First-principles data

With r2SCAN+U, we obtain for Rb$_2$MnP$_2$O$_7$ (Cm) a maximum local moment m$_{max}$ of 4.18 μ_B, a J$_s$ of 0.00 T and an energy gain of the FM state over the most stable alternative spin configuration of -4 meV per magnetic atom.
With the Bethe-Salpeter equation (on r2SCAN's bands, from HSE06's gap), we obtain for α-alumina (R-3c) (gap: HSE06) an energy of the lowest optically active exciton (with E$_g$ from HSE06) of 7.59 eV.